Calculated properties

monoclinic HfS3 [P21/m, No. 11], +1.5% uniaxial strain along [100] by TASK => conduction-band effective mass 0.62 mₑ